## trigonal Pt₂AuH (P3m1)
r2SCAN results
net magnetic moment: 0.00 μB per atom

## orthorhombic aluminum oxide iodide (AlOI) (Pca2₁)
optB86b-vdW results
net magnetic moment: 0.00 μB per atom

## trigonal RaPb₂Cl₆ (P3̄m1)
r2SCAN+rVV10 results
net magnetic moment: 0.00 μB per atom

## cubic Cs₂Pb₂O₃ (I2₁3)
r2SCAN results
net magnetic moment: 0.00 μB per atom

## monoclinic molybdenum diphosphide (MoP₂) (C2/m)
r2SCAN+rVV10 results
net magnetic moment: 0.00 μB per atom

## orthorhombic Sc₂HfSe₄ (Cmmm)
r2SCAN+rVV10 results
net magnetic moment: 0.00 μB per atom

## CaMg2As2 (P-3m1)
HSE06+D3 results
net magnetic moment: 0.00 μB per atom

## Cs3AlGe2O7 (C2/c)
r2SCAN+rVV10 results
net magnetic moment: 0.00 μB per atom

## Zr3Fe (C2/m)
r2SCAN results
net magnetic moment: 0.00 μB per atom

## K3H (Cmcm)
r2SCAN+rVV10 results
net magnetic moment: 0.00 μB per atom

## monoclinic RbMo₂SbO₈ (Cc)
r2SCAN+rVV10 results
net magnetic moment: 0.00 μB per atom

## tetragonal LaMgSiB₃ (I4/mmm)
r2SCAN results
net magnetic moment: 0.00 μB per atom

## tetragonal BaZn₈S₉ (P4̄m2)
r2SCAN results
net magnetic moment: 0.00 μB per atom

## hexagonal Hf₆NiSb₂ (P6̄2m)
LDA results
net magnetic moment: 0.00 μB per atom

## β-dialuminium titanium pentaoxide
r2SCAN results
net magnetic moment: 0.00 μB per atom

## LuSe3 (P4/nmm)
r2SCAN+rVV10 results
net magnetic moment: 0.00 μB per atom

## AlC2O3 (C2/m)
r2SCAN+rVV10 results
net magnetic moment: 0.00 μB per atom

## cubic KSF
r2SCAN results
net magnetic moment: 0.00 μB per atom

## tetragonal LiFeIr₂ (P4/mmm)
r2SCAN results
net magnetic moment: 0.00 μB per atom

## hexagonal Zr₇Rh₃ (P6₃mc)
r2SCAN results
net magnetic moment: 0.00 μB per atom

## orthorhombic NaBaNiGa (Cmcm)
r2SCAN results
remark: the magnetic order is undecided
net magnetic moment: 0.04 μB per atom

## rhombohedral AgSn₅Sb₃P (R3m)
r2SCAN+rVV10 results
net magnetic moment: 0.00 μB per atom

## γ-MoC (P-6m2)
r2SCAN results
net magnetic moment: 0.00 μB per atom

## monoclinic disodium carbonate (Na₂CO₃) (C2)
r2SCAN results
net magnetic moment: 0.00 μB per atom